Calculations on ScInN2 (R-3m) (-1% equibiaxial strain in (0001)) with PBEsol (remark: without LO-TO splitting) yield a highest-frequency Γ mode without LO–TO splitting of 593 1/cm.

With LDA, we obtain for InBP2 (R3m) (+1% equibiaxial strain in (0001)) an electronic density of states near the Fermi level (within about 0.2 eV) of 0.070 states/eV per atom, a strain energy per atom of 1.420 meV/atom and a ⟨σ∥⟩ (tension positive) of 1.454 GPa.

Calculations on Ni4GeSi (Pmmn) (uniaxial [010] strain of +1.6%) with r2SCAN yield a V/N of 11.2 Å³/atom.

With r2SCAN, we obtain for In3GaAl2N6 (P3m1) (+1.5% biaxial strain in the (10-10) plane, other dimensions held) a strain energy per atom of 6.687 meV/atom and a ⟨σ∥⟩ (tension positive) of 5.593 GPa.